Computed values

GeBiSbTe4, 2D form, parallel-stacked bilayer, Te on top of Te by rev-vdW-DF2 -> calculated bandgap energy 0.00 eV
CdHgSe2 [P3m1, no. 156], (1,1) superlattice by PET-OMAD-S+D3(BJ) (machine-learned potential) -> atomic volume 27.6 Å³ per atom
Sn2S2TeSe [P3m1, no. 156], (2,2) superlattice by LDA (remark: doubtful: it includes the strain energy of another functional's geometry) -> formation energy -0.30 eV per atom
InGaS2, 2D form, parallel-stacked bilayer, S on top of S by PBE+D3(BJ) -> cell length a 3.724 Å, average nearest-neighbour interatomic distance 2.445 Å, thickness excluding van der Waals radii 13.52 Å, interlayer separation d (center to center) 8.570 Å
InTe (indium(II) telluride), 2D form, 2L, θ = 180°, Te atop In by HSE -> calculated bandgap energy 1.55 eV
VS2 (vanadium(IV) sulfide), 2D form by GGA-PBEsol -> max. atomic spin moment m_s 0.557 μ_B
Mg2Zn2S2SeTe [Pm, no. 6], (1,1) superlattice by SCAN (remark: doubtful: it includes the strain energy of another functional's geometry) -> formation energy -1.07 eV per atom
InAlN2 [Cm, no. 8] by PBE+D3 -> atomic volume 13.1 Å³ per atom
WSSe, 2D form, parallel-stacked bilayer with S in the hollow position by HSE -> calculated bandgap energy 1.54 eV
PtSe2 (platinum(IV) selenide), 2D form, bilayer, 180° twist, Se above subsurface Se by LDA (remark: doubtful) -> CBM depth below vacuum 4.63 eV
WS2 (tungsten(IV) sulfide), 2D form, 180°-twisted bilayer, S-on-S stacking by PBE+D3(BJ) -> CBM depth below vacuum 3.85 eV
CrSe2 (chromium diselenide), 2D form by rVV10 -> formation energy -0.29 eV per atom
InGaSeTe, sheet, two layers, parallel, Se over Te by HSE06@PBE -> calculated bandgap energy 0.71 eV
In2AlGaP4 [Pm, no. 6], (1,1) superlattice by GGA-PBE -> calculated bandgap energy 0.87 eV [expt.: Al0.25Ga0.25In0.5P (alloy, F-43m): band gap = 2.25 eV (disordered alloy, at direct-indirect crossover composition)]
HfZrS2TeSe [Pm], 1 + 1 superlattice by PBE+D3(BJ) -> formation energy -1.38 eV per atom
TiSiC2 [P63mc, no. 186] by MACE-MPA-0+D3(BJ) (machine-learned potential) -> elastic stiffness coefficient c44 44.97 GPa, ν (Hill average) 0.362, longitudinal wave velocity of the polycrystalline aggregate 8.363 km s⁻¹, v_t (polycrystal) 3.894 km s⁻¹, Debye characteristic temperature from elastic data 577.6 K